DFT results

At the r2SCAN level, Li2MgTiO4 in C2 shows a calculated density of 3.50 g/cm3, a decomposition energy (negative if stable) of 27 meV/atom and a cohesive energy E$_{c}$ of 5.48 eV per atom. According to r2SCAN, Rb6Si10O23 in Amm2 has a calculated density of 3.14 g/cm3, a decomposition energy (negative if stable) of 0 meV/atom and a cohesive energy E$_{c}$ of 5.82 eV per atom. At the r2SCAN level, CoTi2Se4 in C2/m shows a calculated density of 5.88 g/cm3, a decomposition energy (negative if stable) of 25 meV/atom, a cohesive energy E$_{c}$ of 4.55 eV per atom and a total DOS at the Fermi energy of 0.46 per eV per atom. At the r2SCAN level, Au$_{2}$ZnAl in P4mm shows a calculated density of 12.31 g/cm3, a decomposition energy (negative if stable) of 11 meV/atom, a cohesive energy E$_{c}$ of 3.29 eV per atom and a total DOS at the Fermi energy of 0.24 per eV per atom. According to r2SCAN, B$_{2}$AsP in I$\bar{4}$2d has a calculated density of 4.19 g/cm3, a decomposition energy (negative if stable) of 17 meV/atom and a cohesive energy E$_{c}$ of 4.95 eV per atom. At the r2SCAN level, CaRh$_{2}$O$_{4}$ in Pnma shows a calculated density of 6.79 g/cm3, a decomposition energy (negative if stable) of -45 meV/atom and a cohesive energy E$_{c}$ of 5.14 eV per atom. According to r2SCAN, Cu$_{2}$MgIn$_{2}$S$_{5}$ in Cm has a calculated density of 4.18 g/cm3, a decomposition energy (negative if stable) of 23 meV/atom and a cohesive energy E$_{c}$ of 3.73 eV per atom. According to r2SCAN, Sc$_{2}$SnSb in Cmcm has a calculated density of 5.56 g/cm3, a decomposition energy (negative if stable) of 23 meV/atom, a cohesive energy E$_{c}$ of 4.35 eV per atom and a total DOS at the Fermi energy of 0.38 per eV per atom. At the r2SCAN level, HfBi in Cmcm shows a calculated density of 13.06 g/cm3, a decomposition energy (negative if stable) of -10 meV/atom, a cohesive energy E$_{c}$ of 4.57 eV per atom and a total DOS at the Fermi energy of 0.49 per eV per atom. At the r2SCAN level, ScHf$_{4}$C$_{5}$ in R$\bar{3}$m shows a calculated density of 10.84 g/cm3, a decomposition energy (negative if stable) of 44 meV/atom, a cohesive energy E$_{c}$ of 7.70 eV per atom and a total DOS at the Fermi energy of 0.27 per eV per atom. At the vdW-DF-cx level, Ta$_{3}$Se$_{2}$ in I4/mmm shows a calculated density of 12.24 g/cm3, a decomposition energy (negative if stable) of 30 meV/atom and a total DOS at the Fermi energy of 0.42 per eV per atom. Experiment gives GeSb4Te7 (P-3m1) a density of 6.503 g/cm³ (trigonal, calculated from lattice parameters). According to r2SCAN+rVV10, hexagonal GeSb$_{4}$Te$_{7}$ has a calculated density of 6.35 g/cm3 and a cohesive energy E$_{c}$ of 2.85 eV per atom. According to r2SCAN+rVV10, Cs2NaInBi2 in Ibam has a calculated density of 5.61 g/cm3, a decomposition energy (negative if stable) of -44 meV/atom and a cohesive energy E$_{c}$ of 2.31 eV per atom. At the r2SCAN+U level, GdCrTeO6 in P-31c shows a calculated density of 6.35 g/cm3 and a decomposition energy (negative if stable) of -16 meV/atom. At the r2SCAN level, La$_{2}$Si$_{3}$O$_{9}$ in P6$_{3}$/m shows a calculated density of 4.15 g/cm3, a decomposition energy (negative if stable) of 43 meV/atom and a cohesive energy E$_{c}$ of 6.73 eV per atom. Experimentally, Er2GeO5 (phase not stated) has a density of 7.28 g/cm³. At the r2SCAN level, Er$_{2}$GeO$_{5}$ in P2$_{1}$/c shows a calculated density of 7.75 g/cm3 and a decomposition energy (negative if stable) of 4 meV/atom. At the r2SCAN level, Cd2Ge2AsP3 in C2 shows a calculated density of 4.83 g/cm3, a decomposition energy (negative if stable) of 2 meV/atom and a cohesive energy E$_{c}$ of 3.03 eV per atom. According to r2SCAN, CdBeS$_{2}$ in Pna2$_{1}$ has a calculated density of 4.03 g/cm3, a decomposition energy (negative if stable) of 30 meV/atom and a cohesive energy E$_{c}$ of 3.67 eV per atom. At the r2SCAN+rVV10 level, CsAu4Bi4 in P42/nmc shows a calculated density of 11.48 g/cm3, a decomposition energy (negative if stable) of 2 meV/atom, a cohesive energy E$_{c}$ of 3.02 eV per atom and a total DOS at the Fermi energy of 0.26 per eV per atom. At the r2SCAN level, YHf5N6 in C2/m shows a calculated density of 12.30 g/cm3, a decomposition energy (negative if stable) of 43 meV/atom, a cohesive energy E$_{c}$ of 7.28 eV per atom and a total DOS at the Fermi energy of 0.28 per eV per atom. At the HSE06 level, MgZn7O8 in Cm shows a calculated density of 5.31 g/cm3 and a decomposition energy (negative if stable) of 9 meV/atom. In the lab, Cu2CdGeS4 (Pmn21) shows a density of 4.595 g/cm³ (wurtz-stannite, 300 K, X-ray). According to r2SCAN, wurtzite-stannite Cu$_{2}$CdGeS$_{4}$ has a calculated density of 4.62 g/cm3, a decomposition energy (negative if stable) of -4 meV/atom and a cohesive energy E$_{c}$ of 3.59 eV per atom. According to r2SCAN, SrAl$_{9}$ZrO$_{15}$(BO$_{3}$) in P6$_{3}$/m has a calculated density of 4.24 g/cm3, a decomposition energy (negative if stable) of 0 meV/atom and a cohesive energy E$_{c}$ of 6.55 eV per atom. According to r2SCAN+rVV10, SrZnO$_{2}$ in Pnma has a calculated density of 5.66 g/cm3, a decomposition energy (negative if stable) of -14 meV/atom and a cohesive energy E$_{c}$ of 4.71 eV per atom. At the r2SCAN level, LaCo$_{2}$B$_{2}$ in I4/mmm shows a calculated density of 7.01 g/cm3, a decomposition energy (negative if stable) of -56 meV/atom, a cohesive energy E$_{c}$ of 5.59 eV per atom and a total DOS at the Fermi energy of 0.40 per eV per atom. According to r2SCAN, PbSnO$_{4}$ in P3$_{1}$21 has a calculated density of 6.54 g/cm3, a decomposition energy (negative if stable) of 378 meV/atom and a cohesive energy E$_{c}$ of 3.95 eV per atom. At the r2SCAN+rVV10 level, ZnBiAs in P1 shows a calculated density of 7.82 g/cm3, a decomposition energy (negative if stable) of 212 meV/atom, a cohesive energy E$_{c}$ of 2.34 eV per atom and a total DOS at the Fermi energy of 0.29 per eV per atom. At the r2SCAN level, La4Te3 in Cmmm shows a calculated density of 5.98 g/cm3, a decomposition energy (negative if stable) of 99 meV/atom, a cohesive energy E$_{c}$ of 4.69 eV per atom and a total DOS at the Fermi energy of 0.71 per eV per atom. At the r2SCAN level, Hg$_{6}$Tl in P4/mmm shows a calculated density of 11.66 g/cm3, a decomposition energy (negative if stable) of 30 meV/atom, a cohesive energy E$_{c}$ of 0.68 eV per atom and a total DOS at the Fermi energy of 0.24 per eV per atom. According to r2SCAN, CuBe2GaSe4 in I-42m has a calculated density of 4.99 g/cm3, a decomposition energy (negative if stable) of 26 meV/atom and a cohesive energy E$_{c}$ of 3.79 eV per atom. At the r2SCAN level, Tb$_{4}$C$_{2}$N in R$\bar{3}$m shows a calculated density of 8.19 g/cm3, a decomposition energy (negative if stable) of 11 meV/atom and a total DOS at the Fermi energy of 0.22 per eV per atom. At the r2SCAN level, Sc$_{5}$Ir$_{2}$Ga$_{5}$ in Immm shows a calculated density of 7.35 g/cm3, a decomposition energy (negative if stable) of 37 meV/atom, a cohesive energy E$_{c}$ of 4.85 eV per atom and a total DOS at the Fermi energy of 0.61 per eV per atom.